Simulation summary

demicheleite-(Br) (bismuth sulfide bromide) was studied in the Bethe-Salpeter equation (on r²SCAN's bands), where its E_b^BSE (lowest singlet exciton) equals 0.176 eV, its energy offset ΔE of the lowest optically bright exciton from the lowest singlet state equals 60 meV, its energy of the first non-dark singlet exciton relative to the lowest singlet equals 47 meV, its total oscillator strength of the lowest bright exciton equals 0.24 per nm³, its polarization-maximized oscillator strength of the lowest bright excitonic transition equals 0.7 per nm³ and its exciton singlet–triplet splitting equals 64.3 meV. AgMgF3 [R-3, rhombohedral] was studied in the Bethe-Salpeter equation (on r²SCAN's bands), where its E_b^BSE (lowest singlet exciton) equals 1.696 eV, its energy offset ΔE of the lowest optically bright exciton from the lowest singlet state equals 1482 meV, its total oscillator strength of the lowest bright exciton equals 0.12 per nm³ and its exciton singlet–triplet splitting equals 412.4 meV. SrAtF [P4/nmm, tetragonal] was studied in the Bethe-Salpeter equation (on r²SCAN's bands), where its E_b^BSE (lowest singlet exciton) equals 0.324 eV, its energy offset ΔE of the lowest optically bright exciton from the lowest singlet state equals 0.000 meV, its total oscillator strength of the lowest bright exciton equals 2.18 per nm³ and its polarization-maximized oscillator strength of the lowest bright excitonic transition equals 3.3 per nm³. metaboric acid [R3, rhombohedral] (gap: G0W0) was studied in the Bethe-Salpeter equation (on r²SCAN's bands), where its E_b^BSE (lowest singlet exciton) equals 1.030 eV, its energy offset ΔE of the lowest optically bright exciton from the lowest singlet state equals 0.000 meV, its energy of the first non-dark singlet exciton relative to the lowest singlet equals 0.000 meV, its total oscillator strength of the lowest bright exciton equals 1.22 per nm³, its polarization-maximized oscillator strength of the lowest bright excitonic transition equals 3.7 per nm³ and its exciton singlet–triplet splitting equals 118.0 meV. Cs2PdClF3 [Amm2, orthorhombic] was studied in the Bethe-Salpeter equation (on r²SCAN's bands), where its E_b^BSE (lowest singlet exciton) equals 3.675 eV, its energy of the first non-dark singlet exciton relative to the lowest singlet equals 2492 meV and its exciton singlet–triplet splitting equals 519.3 meV. K2Zn(CN)4 [Fd-3m] (gap: G0W0) was studied in the Bethe-Salpeter equation (on r²SCAN's bands), where its E_b^BSE (lowest singlet exciton) equals 3.573 eV, its energy offset ΔE of the lowest optically bright exciton from the lowest singlet state equals 462 meV and its energy of the first non-dark singlet exciton relative to the lowest singlet equals 462 meV. Within the Bethe-Salpeter equation (on r²SCAN's bands), cesium hydride [P-6m2, hexagonal] is found to have an E_b^BSE (lowest singlet exciton) of 0.523 eV and an energy offset ΔE of the lowest optically bright exciton from the lowest singlet state of 0.000 meV. Within the Bethe-Salpeter equation (on r²SCAN's bands), molybdenum(VI) oxide-II is found to have an E_b^BSE (lowest singlet exciton) of 0.947 eV, an energy offset ΔE of the lowest optically bright exciton from the lowest singlet state of 0.000 meV, a total oscillator strength of the lowest bright exciton of 0.14 per nm³, a polarization-maximized oscillator strength of the lowest bright excitonic transition of 0.4 per nm³ and an exciton singlet–triplet splitting of 235.7 meV.